Computed values

- hydroxylated (-111) face of monoclinic-phase ZrO2 bearing 4.5 bridging OH groups per square nanometer, surface Zr atom (bonded to 6 O, and to Cl of the adsorbate; 1.5 Å below the adsorbate-free surface's top heavy atom; one of 2 alike) beside intact adsorbed HfCp2Cl2, adsorbate coverage of 0.75 per nm²: HSE06 ΔSCF on r2SCAN+rVV10 geometries (remark: its lab check passed, but had no case like this; partly dissociated, with a bond stretched by over 18%; at best metastable, as a reacted form is lower; a bond of the surface opens; less sure for a transition metal in a compound) XPS chemical shift of Zr 3d5/2 from the substrate component 0.10 eV
- MoP [P-6m2], oxygen in an interstitial position, lowest-energy site, O coordinated by 3 Mo and 6 P, relative to gas-phase O2: RPBE on rescaled r2SCAN geometries (remark: not checked against measurements) heat of solution without zero-point correction 0.78 eV, ZPE-corrected solution energy (ZPE from r2SCAN) 0.82 eV
- hydroxylated monoclinic HfO2(-111), with 2.3 terminal OH and 2.3 bridging OH per nm², band of the Mo-C stretch of C bonded to Mo and O (mixed with the skeletal bend at C bonded to Mo and O; the lower in wavenumber of 2 such; one mode per cell) at the reacting site after the step Mo(CO)6 → Mo(CO)5* + CO, 1.3 nm² cell: r2SCAN+rVV10 (remark: the product may have lower forms) avg. bond length (stretching bonds) 2.069 Å, Cartesian interatomic force constant along the bond 2.6 eV/Å², relative weight of the specified vibration in the band 54 %
- amorphous SiO2 with 4.1 F atoms/nm², intact adsorbed HfF4, adsorbate coverage of 0.69 per nm²: r2SCAN on r2SCAN+rVV10 geometries (remark: one small patch, and a learned potential made the glass; the surface is metastable, as it has a lower form) adsorbate-induced vacuum level shift relative to the adsorbate-free surface 0.32 eV
- subsurface interstitial C under the Al-terminated θ-CuAl2(001) surface, 1.4 C atoms/nm², most stable site 2.15 to 5 Å deep: r2SCAN+rVV10 on rescaled rev-vdW-DF2 geometries (remark: the same calculation in rev-vdW-DF2 missed its lab check on pure metals) energy of absorption of carbon with respect to gaseous CH4 minus 2 H2 (negative when exothermic) 2.69 eV, ΔE relative to on-surface C 0.50 eV
- amorphous multicomponent oxide with In, Ga and Zn cations in a mole ratio of 1:4:1, O atom (bonded to 1 In, 1 Ga and 1 Zn at 1.88 to 2.04 Å), no defects, quench #7: DFT-r2SCAN (remark: such values missed their lab check; a learned potential made the glass) ¹⁷O NMR quadrupolar coupling parameter C_Q 4.29 MHz, electric field gradient asymmetry parameter 0.30
- SnSSe(Se-Sn-S)/HfSe2 on sliding AbC AbC → AbC BcA, SnSSe on top and its atoms listed from the bottom, registry given bottom first, anions in caps, strained to a shared lattice constant a: rev-vdW-DF2 (remark: not checked against measurements) in-plane lattice parameter a 3.746 Å, change in the electrostatic potential jump, upper minus lower vacuum -66.2 mV, switchable 2D polarisation (half the magnitude of the change in vertical dipole per unit area) 0.293 pC/m
- a-In-Ga-O (cation ratio In:Ga = 1:5), O atom (neighbours Ga at 1.87 Å (which has 3 O), Ga at 1.89 Å (5 O), In at 2.03 Å (5 O); 2.7 Å from the defect) at an O vacancy holding two H (charge 0; as two H on metals; the missing O was bonded to 3 Ga; nearest metals Ga at 1.9 Å, Ga at 1.9 Å, Ga at 2.1 Å, Ga at 3.1 Å and Ga at 3.6 Å): LAK ΔSCF on r2SCAN geometries (remark: not checked against measurements; a learned potential made the glass) ΔBE(O 1s) relative to the O mean in the defect-free film -0.42 eV
- am-InGaZnO4 with a surface OH concentration of 6.9 per nm², O atom (in C4H13N2OTi; bonded to H and Ti; donating an H bond to O) of the adsorbed product of the step O-Ti(NMe2)3* + H2O → O-Ti(NMe2)2(OH)* + HNMe2 (earlier: Ti(NMe2)4 binds at O-H and loses NMe2 as HNMe2), adsorbate coverage of 0.86 per nm²: r2SCAN ΔSCF on r2SCAN+rVV10 geometries (remark: its lab check passed, but had no case like this; one small patch, and a learned potential made the glass; the surface is metastable, as it has a lower form; the product may have lower forms) BE(O 1s) relative to E_vac of the surface prior to adsorption (single-line experimental calibration) 535.45 eV, XPS chemical shift of O 1s from the substrate component 0.90 eV, ΔBE_initial(O 1s) vs. substrate peak -0.01 eV, core-hole screening contribution to the O 1s BE shift relative to the substrate signal 0.91 eV
- gas-phase protolysis MoCp2Cl2 + N2H4 → Mo(NH2NH)Cp2Cl + HCl: ωB97M-V//ωB97X-D3(BJ) (remark: this method missed its lab check on activation energies) ΔH_TS (298 K, singlet, step 1 of 2, vs. separated reactants) 92.7 kJ mol⁻¹
- amorphous multicomponent oxide with In, Ga and Zn cations in a mole ratio of 2:1:2, O atom (bonded to 2 In and 1 Ga at 1.90 to 2.11 Å), no defects, quench #7: HSE06 on r2SCAN geometries (remark: such values missed their lab check; a learned potential made the glass) ¹⁷O NMR quadrupolar coupling parameter C_Q 4.38 MHz
- Ru impurity at the coincidence interface of (111)-oriented Cu and (110)-oriented W, in place of the most compressed Cu, solute density 1 per 1.11 nm², commensurate at 10:8 surface cells, rotated through 5.3°, W lattice strained by -0.3% and -2.3%: DFT-r2SCAN (remark: not checked against measurements; an idealized interface, with no sites tried inside the W) energy of the segregated solute minus that of the solute on a substitutional site in bulk Cu 0.02 eV